Formula	Space group	Theory	Remark	Bulk modulus [GPa]
NiCa2	I4/mcm	PET-OMat-S (machine-learned potential)	-	35
LaClBrI	R3m	rVV10	-	26
CaSr2O3	P-3m1	rigid-ion Morse (force field)	-	88
Mg4CsPAs2	P4/mmm	vdW-DF3-opt1	-	32
ZnCa2Sr	P4/mmm	HSE12s	-	19
GaAu3Ca2	Cm	GGA-PBEsol	-	75
W3Ta2Ge	R-3m	GGA-PBEsol	-	258
Al4AgNi2Rh	P4/mmm	GGA-PBEsol	-	161
Pt3SiGe	Cmcm	HSE	-	207
Au4Se4BrCl3	P1	PET-OMAD-S+D3(BJ) (machine-learned potential)	-	27
In5As3S2O	Pmm2	SevenNet-l3i5 (machine-learned potential)	-	32
SnIn2CaO6	R3	MACE-MPA-0 (machine-learned potential)	-	135
cesium tetrahydroaluminate (CsAlH4)	F-43m	DFT-LDA	-	12
NiMn3	Pm-3m	GAM	doubtful	248
SnIrZrLi	F-43m	DFT-LDA	-	168
Y2Cu3Al	Cm	GGA-PBEsol	-	90
TiSiC2	P3m1	GGA-PBEsol	-	180
Sn3Mg4Ca4Ge	I4mm	MACE-MPA-0 (machine-learned potential)	-	41
Al2Co3V	P4/mmm	SevenNet-0 (machine-learned potential)	-	193
MnHfBa2O6	Fm-3m	PET-OMat-S (machine-learned potential)	not the ground state	151
ZnCaSSe	P-4m2	PET-OMat-S (machine-learned potential)	-	46
AlInCu2SSe3	P1	GGA-PBEsol	-	71
IrRu3Sc4	Im-3m	GGA-PBEsol	-	164
Ga2AlCa	Cmcm	SevenNet-0 (machine-learned potential)	doubtful: the cell is unstable against strain in DFT	49